* Ti diffusion along the bcc W Σ3[1-10](111) STGB: PBEsol (remark: the same calculation in r2SCAN missed its lab check) relative energy of substitutional Ti, referenced to the most stable Ti state there 0.00 eV, energy difference between the substitutional Ti–vacancy pair on W sites and the most stable state of Ti there 1.32 eV, E(Ti interstitial or interstitialcy) − E(most stable Ti state there) 0.79 eV